Simulation summary

hexagonal HfB2 (hafnium diboride) (P6/mmm) | r2SCAN | mean Bader charge of Hf: 1.70 e | mean Bader charge of B: -0.85 e
gas-phase dissociative ionization e⁻ + ZrEtCl3 → ZrCl3 + C2H5⁺ + 2 e⁻ | ωB97M-V//ωB97X-D3(BJ) (remark: not checked against measurements) | thermochemical threshold energy at 0 K: 10.79 eV
interstitial P atom beneath the tetragonal MoSi2(112) surface with Si termination, 1.2 P nm⁻², minimum-energy subsurface site no deeper than 2.15 Å | RPBE on rescaled rev-vdW-DF2 geometries (remark: the same calculation in rev-vdW-DF2 missed its lab check on pure metals; a host atom moved far off its site; metastable, as a structure with a displaced host atom lies over 1 eV lower) | absorption energy (P taken from gaseous PH3 minus 3/2 H2, negative if exothermic): 3.67 eV | energy relative to P on the surface: 4.37 eV
clean (0001) facet of Ru, reaction HfCp(OMe)3 → Hf(C5H5)(OMe)2* + OMe* (HfCp(OMe)3 = (cyclopentadienyl)trimethoxohafnium), 1.01 nm² periodic slab model | r²SCAN+rVV10 (remark: not checked against measurements) | reaction energy (from the separated reactants to the adsorbed products, with the surface annealed): -2.85 eV
unsupported 4-cation-layer Hf0.5Zr0.5O2 (110) slab cleaved from the monoclinic P21/c phase, bare, with alternating planes of hafnium and zirconium | PBEsol on r²SCAN+rVV10 geometries (remark: not checked against measurements) | surface energy (mean of both faces): 1.4 J/m² | energy relative to the bulk monoclinic (P21/c) phase: 825.2 meV per cation | energy of the crystal that it was cut from relative to the bulk monoclinic (P21/c) phase: 0.1 meV per cation | magnitude of the difference between its faces' vacuum levels: 0.02 eV
gaseous CrOCl3, name: trichlorooxochromium | binary-encounter-Bethe (BEB) theory on Hartree-Fock orbitals with an ωB97M-V threshold (remark: not checked against measurements; its ionization threshold is unsure; Hartree-Fock's electronic state may differ from DFT's) | total electron-impact ionization cross section at 100 eV: 12.2 Å² | total electron-impact ionization cross section at 200 eV: 9.91 Å² | total electron-impact ionization cross section at 500 eV: 5.96 Å² | total electron-impact ionization cross section at 1000 eV: 3.65 Å²
OH-terminated amorphous SiO2 (4.1 OH nm⁻²), reaction O-H* + Ru(acac)3 → O-Ru(acac)2* + Hacac (Ru(acac)3 = tris(acetylacetonato)ruthenium) at a full inhibitor layer of acetic acid (bound by AcOH + OH* → C2H3O2* + H2O; 3.4 per nm²), 1.45 nm² periodic slab model | r²SCAN+rVV10 (remark: not checked against measurements; one patch of a glass that a learned potential made; the slab has a lower form) | reaction energy (from the separated reactants to the adsorbed products): 0.62 eV | reaction energy (from the separated reactants to the separated products): 0.97 eV
cubic Ge (germanium) (Fd-3m), Ga substituting for Ge at the 90° Shockley partial, Burgers vector 1/6⟨112⟩, line along ⟨110⟩, glide plane (111), core structure: glide set, with the double-period reconstruction, one defect per 16.1 Å of line | r2SCAN | distance from Ga to its nearest atom (in the bulk, charge -1): 2.43 Å | Löwdin charge of Ga (in the bulk, charge -1): -0.12 e
gaseous Mo(acac)2, name: bis(acetylacetonato)molybdenum | ωB97M-V//ωB97X-D3(BJ) (remark: not checked against measurements) | vertical ionization energy: 6.43 eV | adiabatic ionization energy: 5.93 eV
diamond cubic Si (Fd-3m), In on Si's site next to Zn on Si's site, charge 0, spin 1/2, about Cs symmetry, nucleus: Si with 4 Si at 2.36 to 2.37 Å, 3.82 Å from the atom with the most spin, mean of 2 alike | HSE06 (remark: the cell is far too small for this state) | net spin on the atom (in its Voronoi cell): 0.017 electrons | net s spin on the atom (in its PAW sphere): 0.001 electrons | net p spin on the atom (in its PAW sphere): 0.008 electrons | net d spin on the atom (in its PAW sphere): 0.001 electrons
free-standing (011) slab of polar orthorhombic (Pca21) HfO2 with 8 cation layers, polar axis along c, N-for-O substitution on the positive face and H⁺ adsorption on the negative face, 1 of each per 37 Å² cell | PBEsol on r²SCAN+rVV10 geometries (remark: not checked against measurements; sensitive to the arrangement of H) | vacuum level at the polarization's positive face minus that at its negative face: 0.27 eV
aqueous oxidation of the Si-Si bond of SiH2-SiH2 in the ring SiH2(SiH2)3 (a cluster model of amorphous silicon) by HO2⁻, reactants plus 3 explicit H2O, etchant conc. 1 M, multistep oxidative route | ωB97M-V/SMD//B3LYP-D4 (remark: this method missed its lab check; the change with temperature is unreliable) | Gibbs energy barrier at 80 °C (largest rise from the reactants or any minimum reached first, even off the path): 39.4 kJ/mol | log10 of the Eyring rate per bond in s⁻¹ (80 °C, 1 mol/L of etchant): 7.0
the gas-phase reaction SiH3(nBu) → SiH4 + C4H8, C4H8: 1-butene | transition-state theory on r²SCAN-D4//PBE0-D3(BJ) (remark: not checked against measurements) | log10 of the high-pressure rate constant in s⁻¹ (200 °C): -19.5 | log10 of the high-pressure rate constant in s⁻¹ (300 °C): -13.8 | log10 of the high-pressure rate constant in s⁻¹ (400 °C): -9.8
tetragonal (P42/nmc) ZrO2 with Se on 1.56% of the anion sites, no external stress, supercell composition Zr32O63Se | r2SCAN (remark: not checked against measurements; the tetragonal cell is distorted, and is tetragonal only on average) | theoretical band gap (counting any defect levels): 3.6 eV
Cl-covered Ge(001)-2×1, neutral Si atom on Ge's site, 1.28 nm² simulation cell | rev-vdW-DF2//r²SCAN+rVV10 (remark: r2SCAN+rVV10 missed its lab check) | segregation energy from the ninth atomic layer to the sixth atomic layer (negative if favourable): 0.00 eV
amorphous In-Ga-Zn-O (In:Ga:Zn = 1:3:2), Ga atom (bonded to 4 O at 1.82 to 1.90 Å), no defects, quench #5 | r2SCAN (remark: such values missed their lab check; a learned potential made the glass) | quadrupole coupling C_Q of ⁷¹Ga: 16.5 MHz | field-gradient asymmetry η: 0.86